formula, symmetry, theory, incompressibility [GPa]
VBaRbS4, P2_1/m, r2SCAN+rVV10, 19
Cd7Tb2, P-3m1, r2SCAN meta-GGA, 63
LiPmSb2, P4/nmm, r2SCAN+rVV10, 55
Ti2Ge, I4/mcm, r2SCAN meta-GGA, 139